| Compound | Symmetry | Case | Theory | Remark | Result |
|---|---|---|---|---|---|
| the reaction Mo(N(CH3)2)4* → Mo(N(CH3)2)3* + N(CH3)2* on Si-terminated Mo5Si3(110) | - | - | harmonic transition-state theory on r²SCAN+rVV10//rev-vdW-DF2 | the same calculation in rev-vdW-DF2 missed its lab check on barriers; the barrier may be far too high, as the top wasn't joined to the reactant; no saddle, as the path falls straight to the products | log10 of the forward rate constant in s⁻¹ (200 °C) 11.4; log10 of the forward rate constant in s⁻¹ (300 °C) 11.5; log10 of the forward rate constant in s⁻¹ (400 °C) 11.6; log10 of the backward rate constant in s⁻¹ (300 °C, per site at unit coverages) -2.2; log10 of the reaction probability per collision from the gas (300 °C) 0.0 |
| orthorhombic Al$_6$Re | Cmcm, orthorhombic | 0.2 at.% excess Re | PBEsol + transition-state theory with r²SCAN vibrations | the same calculation in r2SCAN missed its lab check on diffusion in compounds; a lower path may exist | Arrhenius activation energy at 300 °C of the net-transport (not tracer) diffusivity of Re (along a) 2.32 eV; log10 of the net-transport (not tracer) diffusivity of Re in cm²/s at 100 °C (along a) -34.0; log10 of the net-transport (not tracer) diffusivity of Re in cm²/s at 300 °C (along a) -23.0; log10 of the net-transport (not tracer) diffusivity of Re in cm²/s at 400 °C (along a) -20.0 |
| diamond(111) with each topmost C atom bonded to one H atom | - | band of the C-H stretch of CH bonded to three C (5 modes per cell) at the reacting site before the step C-H* + Hf(NMe2)4 → C-Hf(NMe2)3* + HNMe2, 0.9 nm² cell | r²SCAN+rVV10 | not checked against measurements | infrared intensity (per cell, field normal to the surface) 73 km/mol |
| polar o-Hf$_{0.75}$Zr$_{0.25}$O$_2$ with 6.25% of the cations replaced by Mg and 3.12% of the O sites left vacant as compensation | - | stress-free, one quasi-random Hf23Zr7Mg2O62 cell | r²SCAN+rVV10 | - | mean static permittivity (at fixed strain) 21.6; static permittivity along the long axis a (at fixed strain) 18.9; static permittivity along b (at fixed strain) 22.4; static permittivity along the polar axis c (at fixed strain) 23.5 |
| amorphous indium gallium oxide with an atomic In:Ga ratio of 1:2 | - | O atom (neighbours In at 1.99 Å (which has 4 O), In at 2.02 Å (5 O), Ga at 2.05 Å (5 O); 2.85 Å from the defect) at an O vacancy (charge +2; the missing O was bonded to 1 In and 2 Ga; nearest metals Ga at 2.4 Å, In at 2.5 Å, Ga at 2.5 Å, In at 3.1 Å and Ga at 3.6 Å) | r²SCAN ΔSCF | not checked against measurements; a learned potential made the glass; includes a lasting rearrangement of the glass; without the cell's charged background, about 0.2 eV higher per unit of positive charge | core-level O 1s binding-energy shift (relative to its element's mean in the defect-free film) -0.32 eV |
| rutile TiO2 | P42/mnm | Tc on Ti's site, net spin 1 μB at charge +2 and 2 μB at charge +1 | HISS | depends on the cell's size; such values missed their lab check | vertical emission energy if radiative (electron capture at charge +2) 1.57 eV; vertical photoionization energy (electron release from charge +1) 3.66 eV |
| NH$_2$ adsorbed on Rh(100) | - | 1.16 nm² cell | RPBE//rev-vdW-DF2 | - | mean formation energy per adsorbate (0.9 per nm², against NH3(g) and H2(g)) -0.26 eV; mean formation energy per adsorbate (3.4 per nm², against NH3(g) and H2(g)) -0.21 eV; mean formation energy per adsorbate (5.2 per nm², against NH3(g) and H2(g)) -0.16 eV; mean formation energy per adsorbate (6.9 per nm², against NH3(g) and H2(g)) -0.12 eV; mean formation energy per adsorbate (8.6 per nm², against NH3(g) and H2(g)) 0.09 eV; mean formation energy per adsorbate (10.3 per nm², against NH3(g) and H2(g)) 0.27 eV |
| reaction Ni(CO)* → Ni* + CO* on Si-terminated NiSi2(111) precovered with 15.6 Ni per nm² | - | 1.15 nm² cell | rev-vdW-DF2 | - | Ni-C distance in the transition state (breaking bond) 2.49 Å; magnitude of the transition state's imaginary frequency (rigid slab) 56 cm-1; net Bader charge on the adsorbate in the transition state -0.22 e; zero-point correction to the forward barrier -0.02 eV |